Task: estimate the HISS result for N on O's site in amorphous In-Ga-Zn oxide (In:Ga:Zn = 1:4:1) (at an O site originally bonded to Ga at 1.91 Å, Zn at 1.92 Å, In at 2.44 Å) (remark: a learned potential made the glass; not checked against measurements, and a related check on crystals missed; one site in one model).
Answer: transition level ε(+/-) measured down from the CBM 1.44 eV and transition level ε(+/-) measured from the VBM 2.63 eV

Task: estimate the HISS result for H interstitial in amorphous In-Ga-O (In:Ga = 1:5) (averaged over samples) (remark: a learned potential made the glass; not checked against measurements).
Answer: Ec − E(+1/-1) between the ground-state sites of the two charge states (q = -1: hydride only) -0.15 eV and depth of the thermodynamic transition level ε(+1/-1) below the CBM, using the most stable site for each charge -0.04 eV

Task: estimate the HSE06 (relaxed in HSE06) result for F on O's site in amorphous In-Ga-Zn oxide (In:Ga:Zn = 5:1:3) (at an O site originally bonded to Zn at 2.06 Å, In at 2.09 Å, In at 2.12 Å, In at 2.46 Å) (remark: a learned potential made the glass; not checked against measurements; one site in one model).
Answer: transition level ε(+/-) measured down from the CBM -0.85 eV

Q: What does HSE give for the N_O defect in a-In-Ga-O (In/Ga = 2/1) (O site originally coordinated by Ga (1.83 Å) and two In (2.11 and 2.19 Å)) (remark: a learned potential made the glass; not checked against measurements, and a related check on crystals missed; a single hole may be bound too weakly; one site in one model)?
A: The transition level ε(+/0) measured down from the CBM is 0.91 eV, the transition level ε(0/-) measured down from the CBM is 0.35 eV, the transition level ε(+/0) measured from the VBM is 1.61 eV and the transition level ε(0/-) measured from the VBM is 2.17 eV.